compound & space group & functional & result \\
\hline
spinel zinc gallium oxide & - & Meep, on r2SCAN with the gap of HSE06 & 248 nm extinction ratio as a wire-grid polarizer 3.1 dB; wire-grid transmission for the passed polarisation at 248 nm 87 % \\
PrCu2Sn2 & I4/mmm & Meep, on r2SCAN+rVV10 & 248 nm extinction ratio as a wire-grid polarizer 27.8 dB; wire-grid transmission for the passed polarisation at 248 nm 49 % \\
ZrTaO4 & C2/m & a calculation of effective masses (r2SCAN on HSE06's structure, without spin-orbit coupling) & magnitude of the exchange splitting of the conduction band edge 0.00 eV; vertical energy gap from the conduction band edge to the next band up 0.05 eV; lowest hole effective mass in any crystal direction 0.81 m0; magnitude of the exchange splitting of the valence band edge 0.00 eV \\
1T-HfS2 & P-3m1 & strained cells' stresses (r2SCAN+rVV10) & longitudinal elastic modulus (AMSET input) 75 GPa \\